Crystal, Space group, Functional, Result
La3MgN, Pm-3m, r2SCAN, resistivity ρ at 300 K 43.8 uOhm cm
Tl2Ba2CuO6, I4/mmm, r2SCAN, largest local moment 0.46 μ_B; saturation magnetization 0.00 T; magnitude of the spin polarization at the Fermi level 0.0 %; energetic preference for ferromagnetism over the lowest-lying alternative ordering -36.6 meV per magnetic atom
AgHg2AsBr2, I-42d, r²SCAN+rVV10, m_h* along the heaviest direction 1.30 m_e; VB1–VB2 splitting at the VBM 0.66 eV; smallest vertical gap to the next band up among states near the conduction band edge 2.78 eV; smallest separation ΔE_min to the next band for near-edge hole states 0.56 eV; energy separation between the CBM and the opposite-spin conduction band edge 0.00 eV; splitting between the spin-up and spin-down valence band maxima 0.00 eV
matlockite (PbClF), P4/nmm, HSE06, electronic part of the relative permittivity (ε_el) 4.10; lowest optical phonon frequency 34 cm^-1; highest phonon frequency 350 cm^-1
La2IrI, R-3m, PBEsol, resistivity ρ at 300 K 39.3 uOhm cm
Sr2AuAs, Fm-3m, r2SCAN, ρ 6.74 g cm⁻³; ΔE vs. competing phases 41 meV/atom; cohesive energy of the solid 3.58 eV atom⁻¹
Mn3GeS4, Pm-3m, r²SCAN+rVV10, ρ 4.33 g cm⁻³; ΔE vs. competing phases 55 meV/atom; cohesive energy of the solid 4.20 eV atom⁻¹
Ac3AgGeO7, P6_3, r2SCAN, ρ 8.47 g cm⁻³; cohesive energy of the solid 5.88 eV atom⁻¹